Computed values

rev-vdW-DF2 gives the reaction cyclo[C(C)CHCHCHCH]* → CHCHC(C)CHCH* on Si-terminated HfSi(210) (axes b < c < a) a carbon–carbon distance in the transition structure (bond being broken) of 2.21 Å, a TS imaginary mode frequency with a frozen slab (absolute value) of 376 1/cm, a net QTAIM charge on the adsorbate in the transition state of -3.23 e and a ΔE_ZPE‡ for the forward reaction of -0.18 eV.